DFT results

## diamond-cubic germanium, Ga-vacancy complex, at the measured lattice, charge -2, spin 1/2, about Cs symmetry, nucleus: Ge with 3 Ge at 2.49 to 2.52 Å, with the most spin, mean of 2 alike
DFT-HSE06 results
remark: probably depends on the cell's size; sensitive to the k-mesh; the isotropic part lacks core polarization
isotropic ⁷³Ge hyperfine constant: -163 MHz
uniaxial part (A∥ − A_iso)/2 of the Ge-73 hyperfine tensor: -7.22 MHz